DFT results

compound	space group	case	method	result
KMo2O2Cl7	C2/c	(010) surface, ending in KCl3 over 2 Cl and O2Cl2	r2SCAN+U+rVV10	local magnetic moment of the topmost Mo atoms 0.40 μ_B
Ba4Cr2US9	P321	(10-10) surface, ending in S over half a plane of S and Ba	r2SCAN+rVV10	local magnetic moment of the topmost Cr atoms 2.55 μ_B; local magnetic moment of the topmost U atoms 1.76 μ_B
goethite (FeO(OH))	No. 62	(001) surface plane, H-terminated, with half a plane of O, half a plane of O and Fe beneath	r2SCAN+U	local magnetic moment of the topmost Fe atoms 3.71 μ_B
(110)-oriented Fe₄Ga surface	No. 87	terminated by half a plane of Ga, with Fe beneath	r²SCAN	local magnetic moment of the topmost Fe atoms 3.03 μ_B